r²SCAN run on BeCdSi₂As₄ in I4̄, tetragonal finished: ρ = 4.64 g/cc, energy above the convex hull of competing phases = 44 meV atom⁻¹, crystal binding energy relative to isolated atoms = 3.42 eV/atom
r²SCAN run on Rb₂Pt(IO₃)₆ in R3̄, rhombohedral finished: E_form = -0.59 eV/atom
r²SCAN run on ThUCu₄Si₄ in P4/mmm, tetragonal finished: cell volume per atom = 16.2 Å³/atom
r²SCAN run on B2 ScPd, neutral V_Pd center finished: vacancy-induced change in total magnetic moment = 0.00 μ_B